Simulation summary

NbTe4W in P-6m2, No. 187 by vdW-DF-cx -> density of states within about 0.2 eV of the Fermi energy 0.597 states/eV per atom